cubic perovskite YAlO3 (Pm-3m) was studied in DFT-r2SCAN, where its bulk modulus B0 equals 222 GPa. Experiment gives YAlO3 (GdFeO3-type perovskite, Pnma) a bulk modulus of 192 GPa (isothermal, from high-pressure compression).
Within GFN1-xTB (tight binding), PbSi₂N₄ (Cc) is found to have a bulk modulus B0 of 145 GPa.
FeV₄TaO₁₂ (Cmmm) was studied in PET-OMat-S (machine-learned potential) (remark: not the ground state), where its bulk modulus B0 equals 217 GPa.
Within DFT-PBEsol, RuAsP (Pmn2₁) is found to have a bulk modulus B0 of 187 GPa.
ordered InP₀.₇₅As₀.₂₅ (Pm) was studied in DFT-PBEsol, where its bulk modulus B0 equals 64 GPa.
GaAlNP (R3m) was studied in DFT-PBEsol, where its bulk modulus B0 equals 116 GPa.
Within DFT-PBE, MgCdS2 (R3m) is found to have a bulk modulus B0 of 55 GPa.
Within DFT-PBE, CaMgNH (I41md) is found to have a bulk modulus B0 of 68 GPa.
Within PET-OMAD-S (machine-learned potential), Ga₂Al₃BP₆ (P3m1) is found to have a bulk modulus B0 of 87 GPa.
rock-salt MoC was studied in DFT-PBE, where its bulk modulus B0 equals 335 GPa.
Within MACE-MPA-0 (machine-learned potential), NiPtGeSi (Pm) is found to have a bulk modulus B0 of 151 GPa.
cubic SrSnO₃ was studied in DFT-PBE, where its bulk modulus B0 equals 141 GPa.